Q: What does r²SCAN+rVV10 give for P-6m2 NbN(10-10) on Fm-3m LiCl(100) (remark: this method failed a lab check: work of separation)?
A: The work of separation W_sep is 0.29 J/m².

Task: estimate the r²SCAN+rVV10 result for P-421m BaTe3(001) on P4mm PbTiO3(100).
Answer: work of separation W_sep 0.28 J/m², shortest interatomic distance across the interface 3.05 Å and interface dipole potential step ΔV -0.62 eV

Q: What does r²SCAN+rVV10 give for the rutile-type silica(100)/silver(001) interface (remark: this method failed a lab check: a work of adhesion's change between two substrates)?
A: The work of separation W_sep is 0.38 J/m², the work of adhesion (limited to the metal's work of cohesion) is 0.38 J/m² and the equilibrium wetting angle θeq is 135 °.
When Ag on SiO2 is measured, the work of adhesion is 0.174 J/m² (1373 K, liquid metal, in He-5%H2, sessile drop).

Task: estimate the r²SCAN+rVV10 result for tetragonal tin dioxide (101) covered by orthorhombic germanium selenide (100).
Answer: work of separation W_sep 0.72 J/m², shortest interatomic distance across the interface 1.95 Å and interface dipole potential step ΔV -0.94 eV

Task: estimate the r²SCAN+rVV10 result for Fd-3m Bi2Ru2O7(111) on P6422 TaSi2(0001).
Answer: work of separation W_sep 2.97 J/m², shortest interatomic distance across the interface 1.69 Å and contact potential Vc 1.03 eV

Task: estimate the r²SCAN+rVV10 result for Pd(111) on LiF(110) (rock salt structure) (remark: this method failed a lab check: a work of adhesion's change between two substrates).
Answer: work of separation W_sep 0.65 J/m², work of adhesion (limited to the metal's work of cohesion) 0.65 J/m² and equilibrium wetting angle θeq 131 °

Q: What does r²SCAN+rVV10 give for cubic cadmium sulfide (100) covered by orthorhombic cobalt digermanide (110) (remark: this method failed a lab check: work of separation)?
A: The work of separation W_sep is 1.50 J/m².

Task: estimate the r²SCAN+rVV10 result for cubic cadmium selenide (110) covered by hexagonal titanium diboride (10-11) (remark: this method failed a lab check: work of separation).
Answer: work of separation W_sep 1.38 J/m²

Task: estimate the r²SCAN+rVV10 result for rhombohedral RbLaO2(10-14) covered by tetragonal TiAlN2(001) [rock salt (100)] (remark: this method failed a lab check: work of separation).
Answer: work of separation W_sep 1.18 J/m²

Q: What does r²SCAN+rVV10 give for cubic zinc telluride (110) covered by orthorhombic tin monosulfide (100)?
A: The work of separation W_sep is 0.26 J/m², the shortest interatomic distance across the interface is 3.53 Å and the interface dipole potential step ΔV is -0.10 eV.

Task: estimate the r²SCAN+rVV10 result for Fm-3m Cu(110) on Fd-3m Bi2Sn2O7(110) (remark: this method failed a lab check: work of separation).
Answer: work of separation W_sep 0.96 J/m²

Q: What does r²SCAN+rVV10 give for orthorhombic copper zinc silicon sulfide (010) covered by rhombohedral RbNdS2(0001)?
A: The work of separation W_sep is 0.18 J/m², the shortest interatomic distance across the interface is 3.34 Å and the interface dipole potential step ΔV is -1.03 eV.

Q: What does r²SCAN+rVV10 give for Zn(0001) on Li-ended LiAlO2(101) (γ-LiAlO2 structure) (remark: this method failed a lab check: a work of adhesion's change between two substrates)?
A: The work of separation W_sep is 0.54 J/m², the work of adhesion (limited to the metal's work of cohesion) is 0.54 J/m² and the equilibrium wetting angle θeq is 94 °.

Q: What does r²SCAN+rVV10 give for P6/mmm ThNi2(10-10) on Cmcm ZrGe2(021)?
A: The work of separation W_sep is 3.89 J/m², the shortest interatomic distance across the interface is 2.28 Å and the contact potential Vc is -0.17 eV.

Q: What does r²SCAN+rVV10 give for orthorhombic aluminum tantalate (010) covered by cubic nickel monoaluminide (110) (remark: this method failed a lab check: work of separation)?
A: The work of separation W_sep is 1.12 J/m².

Task: estimate the r²SCAN+rVV10 result for α-CaF2(111) covered by orthorhombic Cd2GeAs4(100).
Answer: work of separation W_sep 0.30 J/m², shortest interatomic distance across the interface 3.12 Å and interface dipole potential step ΔV -0.04 eV